First-principles data

Q: What does DFT-HSE06 give for Sc3Au2Zn4 in C2/m?
A: The calculated band gap is 0.0 eV.

Q: What does DFT-HSE06 give for the neutral Va_{Se} defect (site 1 of 2) in Pb6S2Se3Te in P-3m1 (vs. pure elements, 48 atoms/cell)?
A: The formation energy is 2.4 eV.

Q: What does DFT (LDA) give for the neutral Va_{As} defect (site 2 of 5) in In2Ga4PAs5 in Cm (36-atom supercell) (remark: doubtful)?
A: The net spin moment of the cell is 0.000 μB and the largest spin moment on one atom is 0.000 μB.

Q: What does DFT-PBEsol give for the Ti_{Nb} defect (14-fold site) in Nb3GaC in Cmcm (1 out of 18)?
A: The density of states within about 0.4 eV of the Fermi level is 0.463 states/eV per atom.

Q: What does DFT-r2SCAN give for ZrMn2B2(100) in I4/mmm (film 10.1 angstroms in thickness)?
A: The net magnetic moment is 0.9 μB per atom.

Q: What does TASK give for the (10-11) surface of Ca3N2 in P-3m1 (8.9 Å film)?
A: The ionization potential is 1.9 eV.

Task: estimate the DFT-r2SCAN result for the neutral Va_{In} defect (6-fold site) in MgIn5Se8 in I-4m2 (28-atom supercell).
Answer: density of states within about 0.4 eV of the Fermi level 0.415 states/eV per atom

Q: What does PET-OMat-S (machine-learned potential) give for the Ge_{Si} defect (site 1 of 5) in CoNi4Si10 in C2/m (1 out of 30)?
A: The substitution energy is 0.4 eV.

Q: What does vdW-DF-cx give for a neutral P-on-Al antisite (site 4 of 5) in InAl5P3Sb3 in P3m1 (48-atom cell, from the pure elements) (remark: doubtful: it includes the strain energy of another functional's geometry)?
A: The formation energy is 1.8 eV.

Q: What does DFT-PBEsol give for IrPdGe(100) in P4/nmm (film 3.8 angstroms in thickness)?
A: The density of states within about 0.2 eV of the Fermi level is 1.044 states/eV per atom.

Q: What does DFT-HSE06 give for CaMgPH in P4/nmm?
A: The volume is 17 Å³ per atom.

Q: What does PET-MAD-S 1.6 (machine-learned potential) give for ZrW4Mo5 in P4/mmm (remark: without LO-TO splitting)?
A: The highest zone-center phonon frequency is 248 cm⁻¹.

Q: What does DFT-HSE06 give for Cl substituting for Se (next to 4 Ca and 2 Y) in Ca4YSe5 in I4/m (1 in 15)?
A: The density of states within about 0.4 eV of the Fermi level is 0.248 states/eV per atom.

Task: estimate the DFT-r2SCAN result for a (001) film of Fe2Ir5Ni2 (about 11 Å thick (on the ordered crystal's own axes), with Mn for the outermost Fe).
Answer: density of states within about 0.2 eV of the Fermi level 0.967 states/eV per atom, spin polarisation near the Fermi level -0.18 % and largest spin moment on one atom 3.939 μB

Q: What does DFT (LDA) give for Ag2CdSiS4 in I-42m?
A: The hole mass (harmonic mean over directions) is 0.855 m_e.

Task: estimate the DFT-PBEsol result for the (100) surface of SrCaNb2O6 in I-42m (11.2 Å film).
Answer: surface energy 1.3 J/m²

Q: What does DFT-r2SCAN give for BeAg2SnS4(100) in I-42m (film 7.9 angstroms in thickness)?
A: The electron affinity is 4.5 eV.

Task: estimate the HSEsol result for a neutral Sc interstitial in Sc3ZnAl3Ge2 in P31m (27-atom cell).
Answer: density of states within about 0.4 eV of the Fermi level 0.405 states/eV per atom

Task: estimate the DFT-r2SCAN result for the neutral Va_{C} defect (site 1 of 5) in Zr2Ta4C5Si in Pm (24-atom supercell).
Answer: mean outward shift of the defect site's first shell of neighbours 0.107 Å and largest shift of a host atom 0.137 Å

Q: What does DFT-HSE06 give for the neutral Va_{K} defect (site 2 of 3) in ordered K1.5Na0.5ZnSn in Pm (vs. pure elements, 32 atoms/cell) (remark: doubtful: it includes the strain energy of another functional's geometry)?
A: The formation energy is 1.3 eV.

Q: What does DFT-PBEsol give for Ga3Al2NP4 in Cm (remark: without LO-TO splitting)?
A: The highest zone-center phonon frequency is 640 cm⁻¹.

Q: What does DFT-r2SCAN give for NaMoF6(001) in Fm-3m (film 12.5 angstroms in thickness) (remark: doubtful: the run may have ended in a false, metastable or unconverged electronic or spin state)?
A: The density of states within about 0.2 eV of the Fermi level is 0.374 states/eV per atom, the spin polarisation near the Fermi level is 100 % and the largest spin moment on one atom is 0.927 μB.

Task: estimate the DFT-r2SCAN result for the neutral Va_{V} defect in a sheet of VSe2 (36-atom supercell) (remark: doubtful).
Answer: work function 4.8 eV

Task: estimate the DFT-r2SCAN result for a (101) film of AuCu8 (about 10 Å thick ({311} on the underlying cubic axes)).
Answer: work function 4.5 eV